Computed values

A Si atom (bonded to 4 C at 1.86 to 1.95 Å; 2.5 Å from the defect's centre; 0.7 Å into the 4H-SiC from the interface at the Si face (0001) of 4H-SiC) at interstitial H (charge 0; spin moment 1 μB; 1.1 Å into the amorphous SiO2 from the interface at the Si face (0001) of 4H-SiC) in a stack of nitrided SiO2/4H-SiC (polar faces) was studied in PBEsol ΔSCF on HSE06 geometries (remark: atoms' shifts narrowly missed their lab check; one small model of the interface; the frozen core made Si's shifts 12% too large in test molecules), where its initial-state term of the Si 2p XPS chemical shift, measured from the mean peak position within the 4H-SiC of the defect-free model equals -0.12 eV and its core-hole relaxation contribution to the Si 2p chemical shift vs. the defect-free 4H-SiC interior average equals 0.08 eV. Within hybrid DFT (HSE06), As on O's site in monoclinic ZrO2 in P21/c (on the O site with 3 Zr neighbours at a mean 2.09 Å, net spin 0 μB at charge +3 and 1 μB at charge +2, in a metastable form at charge +3) (remark: it has rearranged away from the named sites; one charge is never the lowest (negative U); such energies were too low in their lab check) is found to have a vertical PL energy, conduction band electron captured by the defect at q = +3 of 0.99 eV and an E_opt (vertical), electron photoionization to the conduction band from charge +2 of 3.97 eV. Within DD-PBE0 on HSE06 geometries, a Pt_Mg center in B1 magnesium monoxide (charge -1, spin 1/2, about D4h symmetry, nucleus: Mg with 6 O at 2.09 to 2.13 Å, 2.95 Å from the atom with the most spin, mean of 4 alike) is found to have an e²qQ/h for ²⁵Mg of -1.59 MHz and a Voronoi atomic spin population ρ of -0.003 electrons. Within r²SCAN molecular dynamics, the molybdenum recoil atom in MoS2 (moly disulfide) (2H polytype (6 S neighbours), 150-atom box at 0 K on the r2SCAN+rVV10 lattice, knock-on velocity parallel to [-1 0.5 0.5 0.29], 24° from head-on at a bonded neighbour, clearing the S atom 2.2 Å ahead by 1.0 Å, single 20.6 eV knock-on run) is found to have a kinetic energy of the primary knock-on atom at 67.62 fs of 1.94 eV, a kinetic energy of the primary knock-on atom at 102.42 fs of 1.34 eV, a kinetic energy of the primary knock-on atom at 152.73 fs of 1.12 eV, a kinetic energy of the primary knock-on atom at 228.21 fs of 1.84 eV, a kinetic energy of the primary knock-on atom at 339.54 fs of 0.36 eV and a kinetic energy of the primary knock-on atom at 509.41 fs of 0.09 eV. The band of the C-C stretch of CH3 bonded to C (mixed with the bend of CH bonded to two C and two Mo; C-C stretch of C bonded to three C and Mo; one mode per cell) at the reacting site after the step Pt(MeCp)Me3 → Pt(MeCp)Me2* + Me* on clean Mo(110) (simulation cell of 1.1 nm²) was studied in r²SCAN+rVV10 (remark: not checked against measurements; other bonds also changed, which the equation doesn't show; the product may have lower forms), where its I_IR per cell (E ⊥ surface) equals 0.4 km/mol. O diffusing interstitially in W2C (tungsten hemicarbide) in P-31m, no. 162 (1 bar O2 atmosphere, fastest transport direction, lying in the (001) plane, ideal dilute solution assumed, compound formation excluded) was studied in r²SCAN + harmonic transition-state theory (remark: not checked against measurements), where its log10 P (permeability in atoms/m/s, T = 800 °C) equals 14.5. Within optB88-vdW//rev-vdW-DF2, the reaction Pt(CH2CHCH2)2* → Pt(CH2CHCH2)* + CH2CHCH2* on Si-terminated PtSi(011) (axes b < a < c) precovered with 3.8 CH2CHCH2 per nm² (A = 1.58 nm²) (remark: the same calculation in rev-vdW-DF2 missed its lab check on clean surfaces' barriers; the layer rearranges into a higher form than its reference, and a lower one may exist; no saddle, and the path may rise further) is found to have a proposed-path barrier height above the adsorbed initial state of 0.34 eV. Within harmonic transition-state theory on rev-vdW-DF2, the dissociation of adsorbed OCFO into adsorbed CFO and O on Cu(111) (remark: this method missed its lab check on barriers) is found to have a log10(k_f/s⁻¹) at 200 °C of -7.6, a log10(k_f/s⁻¹) at 300 °C of -4.1, a log10(k_f/s⁻¹) at 400 °C of -1.6 and a log10 of the reverse rate constant in s⁻¹ at 300 °C, per site at unit coverages of 6.8.